Calculated properties

formula & space group & theory & result \\
\hline
KFeNbSe3 & P21/m & r2SCAN meta-GGA & distance between the nearest iron and selenium atoms 2.41 angstrom; distance between the nearest niobium and selenium atoms 2.59 angstrom; distance between the nearest potassium and selenium atoms 3.22 angstrom \\
Ba4Fe3MoO12 & P4/mmm & r2SCAN+U & distance between the nearest molybdenum and oxygen atoms 1.90 angstrom; distance between the nearest iron and oxygen atoms 1.91 angstrom; distance between the nearest barium and oxygen atoms 2.80 angstrom \\
ScTi2B6 & P6/mmm & r2SCAN meta-GGA & shortest B–B distance 1.73 angstrom; distance between the nearest titanium and boron atoms 2.42 angstrom; distance between the nearest scandium and boron atoms 2.44 angstrom \\
Pd8Al & I4/mmm & r2SCAN meta-GGA & shortest Pd–Pd distance 2.70 angstrom; distance between the nearest palladium and aluminum atoms 2.72 angstrom \\
BaMg3In3 & Pmmn & r2SCAN meta-GGA & distance between the nearest magnesium and indium atoms 2.94 angstrom; distance between the nearest barium and indium atoms 3.68 angstrom \\
CaV4O4(PO4)4 & P-1 & r2SCAN+U & distance between the nearest phosphorus and oxygen atoms 1.52 angstrom; distance between the nearest vanadium and oxygen atoms 1.74 angstrom; distance between the nearest calcium and oxygen atoms 2.26 angstrom \\
Sn2SeS3 & Cm & r2SCAN+rVV10 & distance between the nearest tin and sulfur atoms 2.57 angstrom; distance between the nearest tin and selenium atoms 2.68 angstrom \\
La2RhGe & P21/m & r2SCAN meta-GGA & distance between the nearest rhodium and germanium atoms 2.65 angstrom; distance between the nearest lanthanum and rhodium atoms 2.82 angstrom \\
PuH2Br6 & C2/c & r2SCAN+rVV10 & distance between the nearest hydrogen and bromine atoms 1.44 angstrom; distance between the nearest plutonium and bromine atoms 2.64 angstrom \\
Cd6TiO8 & Fm-3m & r2SCAN meta-GGA & distance between the nearest titanium and oxygen atoms 1.99 angstrom; distance between the nearest cadmium and oxygen atoms 2.33 angstrom \\
Cs2ReBr5F & I4mm & r2SCAN+rVV10 & distance between the nearest rhenium and fluorine atoms 1.95 angstrom; distance between the nearest rhenium and bromine atoms 2.52 angstrom; distance between the nearest cesium and bromine atoms 3.72 angstrom \\
Ra2LuSbO6 & Fm-3m & r2SCAN meta-GGA & distance between the nearest antimony and oxygen atoms 2.01 angstrom; distance between the nearest lutetium and oxygen atoms 2.22 angstrom; distance between the nearest radium and oxygen atoms 2.99 angstrom \\
LuFe6Ga6 & Immm & r2SCAN meta-GGA & shortest Fe–Fe distance 2.49 angstrom; distance between the nearest iron and gallium atoms 2.53 angstrom; distance between the nearest lutetium and gallium atoms 2.82 angstrom \\
YNi4Pt8 & I4/mmm & r2SCAN meta-GGA & shortest Ni–Ni distance 2.53 angstrom; distance between the nearest nickel and platinum atoms 2.54 angstrom; distance between the nearest yttrium and platinum atoms 2.98 angstrom \\
Pt6CuGa & Fm-3m & r2SCAN meta-GGA & distance between the nearest platinum and copper atoms 2.75 angstrom; distance between the nearest platinum and gallium atoms 2.75 angstrom; shortest Pt–Pt distance 2.75 angstrom \\
Rb2Be3Se4 & Ibam & r2SCAN meta-GGA & distance between the nearest beryllium and selenium atoms 2.26 angstrom; distance between the nearest rubidium and selenium atoms 3.48 angstrom \\
RaGeTeO6 & P-6c2 & r2SCAN meta-GGA & distance between the nearest germanium and oxygen atoms 1.91 angstrom; distance between the nearest tellurium and oxygen atoms 1.94 angstrom; distance between the nearest radium and oxygen atoms 2.77 angstrom \\
Mg2Ni3In2 & R-3m & r2SCAN meta-GGA & distance between the nearest magnesium and nickel atoms 2.55 angstrom; distance between the nearest nickel and indium atoms 2.62 angstrom \\
Tl4BiSc3Te8 & R-3m & r2SCAN+rVV10 & distance between the nearest scandium and tellurium atoms 2.96 angstrom; distance between the nearest bismuth and tellurium atoms 3.09 angstrom; distance between the nearest thallium and tellurium atoms 3.33 angstrom \\
PdPaBr6 & C2/m & r2SCAN+rVV10 & distance between the nearest palladium and bromine atoms 2.61 angstrom; distance between the nearest protactinium and bromine atoms 2.67 angstrom \\
Ti3VAl2N2 & P3m1 & r2SCAN meta-GGA & distance between the nearest vanadium and nitrogen atoms 2.03 angstrom; distance between the nearest titanium and nitrogen atoms 2.06 angstrom; distance between the nearest vanadium and aluminum atoms 2.74 angstrom; distance between the nearest titanium and aluminum atoms 2.82 angstrom \\
LaMg3 & P63/mmc & r2SCAN meta-GGA & shortest Mg–Mg distance 3.25 angstrom; distance between the nearest lanthanum and magnesium atoms 3.37 angstrom \\
YPt3Ga4 & P4/mmm & r2SCAN meta-GGA & distance between the nearest platinum and gallium atoms 2.54 angstrom; distance between the nearest yttrium and platinum atoms 3.17 angstrom \\
Hf3Cu2Ga4 & Cm & r2SCAN meta-GGA & distance between the nearest copper and gallium atoms 2.37 angstrom; shortest Ga–Ga distance 2.49 angstrom; distance between the nearest hafnium and copper atoms 2.82 angstrom; distance between the nearest hafnium and gallium atoms 2.82 angstrom \\
CsKLiH3 & P21/m & r2SCAN meta-GGA & distance between the nearest lithium and hydrogen atoms 1.82 angstrom; distance between the nearest potassium and hydrogen atoms 2.71 angstrom; distance between the nearest cesium and hydrogen atoms 3.03 angstrom \\
ScAgGe & Pnma & r2SCAN meta-GGA & distance between the nearest silver and germanium atoms 2.60 angstrom; distance between the nearest scandium and germanium atoms 2.79 angstrom \\
ZrBeGe & P63/mmc & r2SCAN meta-GGA & distance between the nearest beryllium and germanium atoms 2.18 angstrom; distance between the nearest zirconium and beryllium atoms 2.85 angstrom \\
RbCo2SbCl8 & R-3 & r2SCAN+U+rVV10 & distance between the nearest cobalt and chlorine atoms 2.20 angstrom; distance between the nearest antimony and chlorine atoms 2.66 angstrom; distance between the nearest rubidium and chlorine atoms 3.60 angstrom \\
Ag4TeSe2 & P1 & r2SCAN meta-GGA & distance between the nearest silver and selenium atoms 2.51 angstrom; distance between the nearest tellurium and selenium atoms 2.68 angstrom; distance between the nearest silver and tellurium atoms 2.72 angstrom \\
Na3Nd2SmTe6 & C2/m & r2SCAN+rVV10 & distance between the nearest samarium and tellurium atoms 3.14 angstrom; distance between the nearest neodymium and tellurium atoms 3.17 angstrom; distance between the nearest sodium and tellurium atoms 3.22 angstrom \\
CuBrCl3 & P-1 & r2SCAN+rVV10 & distance between the nearest copper and chlorine atoms 2.15 angstrom; shortest Br–Br distance 2.36 angstrom \\
NbMoGe4 & C2/m & r2SCAN meta-GGA & distance between the nearest molybdenum and germanium atoms 2.71 angstrom; distance between the nearest niobium and germanium atoms 2.75 angstrom \\